Calculated properties

[r2SCAN meta-GGA] L21 Pd2TiIn(211) surface: workfunction = 4.15 eV